DFT results

YPt2Al in R-3m / r²SCAN / density of states within about 0.4 eV of the Fermi level 0.449 states/eV per atom
Ti3Sn intermetallic in Pm-3m, point defect Sb_Sn, 1/8 substitution / GGA-PBEsol / density of states within about 0.4 eV of the Fermi level 1.461 states/eV per atom
La6RuIr2Rh intermetallic in R3 / TASK / density of states within about 0.4 eV of the Fermi level 0.480 states/eV per atom
Sc3RhGa3Si2 in P31m, Zr substituting for Sc, 1 in 9 / GGA-PBEsol / density of states within about 0.4 eV of the Fermi level 0.363 states/eV per atom
PdW15 in R-3m, close pair / r2SCAN+SOC / density of states within about 0.4 eV of the Fermi level 0.470 states/eV per atom
Ti6Ta2Mo intermetallic in P-3, neutral point defect V_Ta, simulation box of 27 atoms / r2SCAN+SOC / density of states within about 0.4 eV of the Fermi level 1.150 states/eV per atom
AlTi4GeC2 in P-6m2 / GGA-PBEsol / density of states within about 0.4 eV of the Fermi level 0.395 states/eV per atom
Co3CuN in Pm-3m, B substituting for N, 1 in 8 / r2SCAN+rVV10 / density of states within about 0.4 eV of the Fermi level 0.526 states/eV per atom / spin polarisation near the Fermi level -51.14 % / net spin moment of the cell 39.45 μB / largest spin moment on one atom 1.664 μB
HfCuGaAl intermetallic in Pmmm, neutral point defect Cu_Al, simulation box of 32 atoms / HSE / density of states within about 0.4 eV of the Fermi level 0.288 states/eV per atom
MgCu8In3 intermetallic in P3m1 / vdW-DF-cx / density of states within about 0.4 eV of the Fermi level 0.269 states/eV per atom
Zr4C2NO in R-3m, neutral point defect H_i, simulation box of 32 atoms / GGA-PBEsol / density of states within about 0.4 eV of the Fermi level 0.298 states/eV per atom
CaYPd5Si2 in P4/mmm, neutral Pd vacancy (12-fold site), 36-atom cell / r2SCAN+rVV10 / density of states within about 0.4 eV of the Fermi level 0.445 states/eV per atom